DFT results

With PBEsol ΔSCF on r2SCAN geometries, we obtain for an Al atom (bonded to 5 O at 1.84 to 2.15 Å and 1 N at 2.00 Å; 1.9 Å into the amorphous Al2O3 from the electrode's outer plane) in a stack of amorphous Al2O3 sandwiched between TaN(001) electrodes (remark: atoms' shifts narrowly missed their lab check; one small model of the interface; the stack has a lower, rebuilt form; the oxide's binding energies are probably too high) an Al 2p BE (vs. EF, calibrated to one measured line) of 75.16 eV.